Formula & Space group & Case & Method & Result \\
\hline
TlNbO2F2 & Cc & - & DD-RSH-CAM with spin-orbit coupling & calculated energy gap 5.62 eV \\
chalcopyrite AgAlSe2 & - & - & r2SCAN & net magnetization 0.00 μ_B/atom \\
Si4C4O & P-3m1 & temperature: 300 & HSE06 & largest eigenvalue of the κ_l tensor at room temperature (HSE06 + BTE) 246.43 W/mK; mean lattice contribution to the thermal conductivity at room temperature with all elements monoisotopic (Boltzmann equation, HSE06) 228.86 W/mK; Γ_4ph/Γ_total of heat-carrying modes (300 K, BTE, HSE06) 6.6 %; κ-weighted median phonon MFP (HSE06, BTE, 300 K) 287.7 nm; HSE06 lattice thermal conductivity in the a direction at room temperature from the phonon BTE 246.43 W/mK; κ_L along b at room temperature (BTE, HSE06) 246.43 W/mK \\
Rb9In5As8 & #68 & - & r2SCAN+rVV10 & crystal density 4.38 g cm⁻³; decomposition energy (negative if stable) 23 meV atom⁻¹; atomization energy per atom 2.62 eV/atom \\